compound  space group  system  functional  result  experiment
MnTe2  R-3m  -  DFT (LDA)  density of electronic states g(E) within roughly 0.2 eV on either side of the Fermi level 0.705 states/eV per atom; spin polarisation near the Fermi level -1.51 %; largest on-site spin moment 3.079 Bohr magnetons  MnTe2 (pyrite, Pa-3): ordered moment = 5 μB (for Mn)
PbSn$_2$Se$_3$  Immm, orthorhombic  under biaxial strain of +1.5% in the (001) plane  r2SCANh  volume per atom 29 Å³/atom  -